{"compound": "GB diffusion of Ga in the Σ5 (210)[001] symmetric tilt GB of fcc Rh", "method": "RPBE", "remark": "the same calculation in r2SCAN missed its lab check", "migration barrier of the Ga_Rh–V_Rh complex in the [001] direction [eV]": 1.07, "migration barrier of the Ga_Rh–V_Rh complex in the [1-20] direction [eV]": 1.34, "migration energy of the Ga interstitial or interstitialcy along [001] [eV]": 1.09, "migration energy of the Ga interstitial or interstitialcy along [1-20] [eV]": 1.58}